Simulation summary

formula	symmetry	system	method	remark	result
TaW4(100) surface	I4/m	10.7 Å thick	DFT-PBEsol	-	density of states within about 0.2 eV of the Fermi energy 0.760 states/eV per atom
BaSrZrTaO6	F-43m	-	DFT-HSE06	-	aggregate shear-wave velocity VS 3.548 km/s; Debye temperature from elastic constants 490.2 K
YTa2Ni9	R-3m	neutral Ta-site vacancy, pure-element reservoirs, 36-atom supercell	DFT-HSE06	doubtful: it includes the strain energy of another functional's geometry	E_form 2.24 eV
V3Mo2Pd(101) surface	P4/mmm	8.7 Å thick	DFT-PBEsol	-	surface energy σ 2.81 J/m2